Calculations on the (110) facet of Cu₅Al₄ intermetallic (I4/mmm, tetragonal) (thickness t = 5.6 Å) with PBEsol yield a surface energy of 1.5 J m-2.

With SG4, we obtain for the (10-10) facet of Sc₂ZrAl₆ intermetallic (P6/mmm, hexagonal) (thickness t = 6.6 Å) (remark: doubtful: it includes the strain energy of another functional's geometry) a surface energy of 1.5 J m-2.

With r2SCAN, we obtain for the (0001) surface of TaNb2Co9 (R-3m) (18.5 Å film) (remark: doubtful) a surface energy of 2.1 J m-2.

With r2SCAN, we obtain for the (110) facet of Fe₂Al intermetallic (I4₁/amd, tetragonal) (thickness t = 7.6 Å) a surface energy of 2.3 J m-2.